Computed values

tetragonal Fe2Ni9Pb [P4/mmm] / r2SCAN meta-GGA / electronic density of states near the Fermi level (within about 0.4 eV): 0.570 states/eV per atom / spin polarization P close to the Fermi level: -48.88 % / G_VRH: 86.43 GPa / isotropic Young's modulus in the Voigt–Reuss–Hill (VRH) scheme: 224.8 GPa / second-order elastic constant C11: 274.1 GPa / second-order elastic constant C12: 149.7 GPa